single Rh-for-Pt substitution 4.0 Å under the terminating Si plane of PtSi(011), cell edges b₀ < a₀ < c₀
functional: BEEF-vdW on rescaled rev-vdW-DF2 geometries
remark: the same calculation in rev-vdW-DF2 missed its lab check on pure metals
ΔE_sub (Rh from Rh(s), Pt to Pt(s)): -0.56 eV

Rh in place of one Si atom 2.6 Å below the Si/Ti-terminated Ti5Si3(0001) surface
functional: rev-vdW-DF2
remark: this method missed its lab check on pure metals
ΔE_sub (Rh from Rh(s), Si to Si(s)): 0.77 eV
segregation energy ΔE_seg referenced to a like site 5.1 Å beneath the surface (negative values favour this site): -0.35 eV

single S-for-Si substitution 2.1 Å under the terminating Sc plane of ScSi(010), axis convention c < a < b
functional: BEEF-vdW on rescaled rev-vdW-DF2 geometries
remark: the same calculation in rev-vdW-DF2 missed its lab check on pure metals; run without spin, though it may be magnetic
formation energy of substitutional S on the Si site relative to H2S(g) − H2(g) and Si(s): -0.68 eV

P substituting for W in amorphous W50Si20N30, average over sites
functional: RPBE on r²SCAN geometries
remark: not checked against measurements; a learned potential made the glass
substitutional energy with respect to bulk phosphorus and bulk tungsten: 1.18 eV

Al in place of one Ta atom 0.9 Å below the N-terminated ε-TaN(10-11) surface
functional: RPBE on rescaled rev-vdW-DF2 geometries
remark: the same calculation in rev-vdW-DF2 missed its lab check on pure metals
ΔE_sub (Al from Al(s), Ta to Ta(s)): 0.85 eV
segregation energy ΔE_seg referenced to a like site 3.3 Å beneath the surface (negative values favour this site): -0.76 eV

P substituting for Ta in amorphous Ir45Ta55, average over sites
functional: r2SCAN
remark: not checked against measurements; a learned potential made the glass; only 2 sites gave a value
substitutional energy with respect to bulk phosphorus and bulk tantalum: -0.50 eV

single Zn-for-Zr substitution 4.3 Å under the terminating Si plane of ZrSi2(021), axis convention c < a < b
functional: r²SCAN+rVV10 on rescaled rev-vdW-DF2 geometries
remark: the same calculation in rev-vdW-DF2 missed its lab check on pure metals; not fully relaxed
ΔE_sub (Zn from Zn(s), Zr to Zr(s)): 4.66 eV
segregation energy ΔE_seg referenced to a like site 4.6 Å beneath the surface (negative values favour this site): 0.41 eV

Pd substituted for one Si atom 0.3 Å below the Si-terminated C49-TiSi2(021) surface, axes labelled so that a < c < b
functional: rev-vdW-DF2
remark: this method missed its lab check on pure metals; the real surface would probably be partly covered by its own adatoms
ΔE_sub (Pd from Pd(s), Si to Si(s)): -0.29 eV
segregation energy ΔE_seg referenced to a like site 5.1 Å beneath the surface (negative values favour this site): -0.36 eV

I in place of one Ti atom 5.1 Å below the Si/Ti-terminated TiSi(210) surface, axes b < c < a
functional: rev-vdW-DF2
remark: this method missed its lab check on pure metals
I_Ti defect formation energy with chemical potentials fixed by gas-phase HI minus ½ H2 for I and the elemental solid for Ti: 6.12 eV

W_Ru in Ru(10-11) (site depth 0.3 Å)
functional: r²SCAN+rVV10 on rescaled rev-vdW-DF2 geometries
remark: the same calculation in rev-vdW-DF2 missed its lab check on pure metals
ΔE_sub (W from W(s), Ru to Ru(s)): 0.08 eV
segregation energy ΔE_seg referenced to a like site 4.4 Å beneath the surface (negative values favour this site): 0.30 eV

K substituting for Ta in amorphous Ir45Ta55, average over sites
functional: r2SCAN
remark: not checked against measurements; a learned potential made the glass; only 2 sites gave a value
substitutional energy with respect to bulk potassium and bulk tantalum: 6.06 eV

Ag_Mo in Mo(100) (site depth 1.4 Å)
functional: BEEF-vdW on rescaled rev-vdW-DF2 geometries
remark: the same calculation in rev-vdW-DF2 missed its lab check on pure metals; run without spin, though it may be magnetic
ΔE_sub (Ag from Ag(s), Mo to Mo(s)): 1.53 eV
segregation energy ΔE_seg referenced to a like site 4.6 Å beneath the surface (negative values favour this site): -0.64 eV